DFT results

We ran LDA on SrPbCl$_4$ [R-3m] (uniaxial strain ∥ [11-20]: +4.5%) and found that its energy relative to the unstrained cell is 5.464 meV/atom and its uniaxial stress, positive in tension is 1.533 GPa.
We ran PET-OMat-S (machine-learned potential) on Hf$_2$MoMnAl$_2$ [Amm2] (under biaxial strain of +2% in the (010) plane) and found that its energy relative to the unstrained cell is 9.843 meV/atom and its mean in-plane stress, positive in tension is 4.631 GPa.
We ran PET-OMAD-S+D3(BJ) (machine-learned potential) on Li$_3$VO$_4$ (trilithium vanadate) [Pnma] (uniaxial strain ∥ [001]: +3%) and found that its energy relative to the unstrained cell is 1.548 meV/atom and its uniaxial stress, positive in tension is 1.661 GPa.
When W3Mo [R-3m] (+1.2% biaxial strain in the (11-20) plane) is calculated with PET-MAD-S 1.6 (machine-learned potential), the energy relative to the unstrained cell is 5.775 meV/atom and the mean in-plane stress, positive in tension is 4.737 GPa.
We ran LDA on In$_3$GaSe$_4$ [I-42m] (under biaxial strain of +1% in the (001) plane) and found that its energy relative to the unstrained cell is 0.949 meV/atom and its mean in-plane stress, positive in tension is 0.610 GPa.
We ran PBE on GeS (germanium(II) sulfide) [R3m] (uniaxial strain ∥ [0001]: -1%) and found that its energy relative to the unstrained cell is 0.174 meV/atom and its uniaxial stress, positive in tension is -0.192 GPa.
We ran PW91 on SnSi7Ge8 [P-4m2] (+4.5% shear strain between [001] and [100]) and found that its energy relative to the unstrained cell is 8.813 meV/atom and its shear stress is 2.724 GPa.
When In3PSb2 [Imm2] (-0.75% uniaxial strain along [100]) is calculated with revPBE, the energy relative to the unstrained cell is 0.471 meV/atom and the uniaxial stress, positive in tension is -0.454 GPa.
When wolframite-type scandium orthotantalate (under biaxial strain of -4.5% in the (001) plane) is calculated with BLYP, the energy relative to the unstrained cell is 48.48 meV/atom and the mean in-plane stress, positive in tension is -15.01 GPa.
When GeMgO6Ti2 [R3] (biaxial ε∥ = +3%, (11-20) plane) is calculated with SevenNet-0+D3(BJ) (machine-learned potential), the energy relative to the unstrained cell is 1.823 meV/atom and the mean in-plane stress, positive in tension is 3.450 GPa.
When Al3PAs2 [I-4m2] (+2.25% uniaxial strain along [100]) is calculated with r2SCAN, the energy relative to the unstrained cell is 4.176 meV/atom and the uniaxial stress, positive in tension is 2.681 GPa.
We ran RPBE+D3 on SnSiC$_2$ [P3m1] (-2.25% biaxial strain parallel to (0001), zero out-of-plane strain) and found that its energy relative to the unstrained cell is 18.54 meV/atom and its mean in-plane stress, positive in tension is -10.23 GPa.
We ran PET-MAD-S 1.6 (machine-learned potential) on Cs$_2$MgH$_2$F$_2$ [I4/mmm] (uniaxial strain ∥ [001]: -1.5%) and found that its energy relative to the unstrained cell is 0.482 meV/atom and its uniaxial stress, positive in tension is -0.551 GPa.
We ran SevenNet-0 (machine-learned potential) on CeO (cerium monoxide) [Fm-3m] (under biaxial strain of -0.5% in the (111) plane) and found that its energy relative to the unstrained cell is 0.476 meV/atom and its mean in-plane stress, positive in tension is -0.983 GPa.
When SnSi5C6 [Cm] (+0.75% uniaxial strain along [001]) is calculated with SevenNet-l3i5 (machine-learned potential), the energy relative to the unstrained cell is 0.792 meV/atom and the uniaxial stress, positive in tension is 2.966 GPa.
We ran PBEsol on Sr$_2$HfTiO$_6$ [P4/mmm] (under biaxial strain of +3% in the (110) plane) and found that its energy relative to the unstrained cell is 25.46 meV/atom and its mean in-plane stress, positive in tension is 10.24 GPa.
We ran PBEsol on Cd5S2SeTe2 [R3m] (+2% biaxial strain in the (0001) plane, other dimensions held) and found that its energy relative to the unstrained cell is 6.780 meV/atom and its mean in-plane stress, positive in tension is 2.035 GPa.
When rock-salt indium monoantimonide (ε = +1% along [111], all other strain components zero) is calculated with PBEsol, the energy relative to the unstrained cell is 0.416 meV/atom and the uniaxial stress, positive in tension is 0.571 GPa.
We ran PET-OMat-S+D3(BJ) (machine-learned potential) on WMoSe$_3$Te [P3m1] (uniaxial strain ∥ [1-100]: -1.5%) and found that its energy relative to the unstrained cell is 2.338 meV/atom and its uniaxial stress, positive in tension is -2.389 GPa.
We ran PBE on a sheet of CoIrCl6 (+0.75% biaxial strain in its plane) and found that its energy relative to the unstrained cell is 0.676 meV/atom and its mean in-plane stress, positive in tension is 0.472 N/m.
When Fe$_2$CoPd [P4/mmm] (under biaxial strain of -1% in the (001) plane) is calculated with CHGNet 0.3.0 (machine-learned potential), the energy relative to the unstrained cell is 0.377 meV/atom and the mean in-plane stress, positive in tension is -0.526 GPa.
When zinc aluminate spinel [Fd-3m] (uniaxial strain ∥ [111]: +2.25%) is calculated with rigid-ion Morse (force field), the energy relative to the unstrained cell is 4.761 meV/atom and the uniaxial stress, positive in tension is 7.315 GPa.
When CdI2-type hafnium(IV) selenide (applied [11-20]–[0001] shear of +1.2%) is calculated with PBE+D3(BJ), the energy relative to the unstrained cell is 0.144 meV/atom and the shear stress is 0.179 GPa.
We ran PBEsol on Ti2Nb2CN3 [Pmmm] (+2% biaxial strain in the (100) plane) and found that its energy relative to the unstrained cell is 14.65 meV/atom and its mean in-plane stress, positive in tension is 11.83 GPa.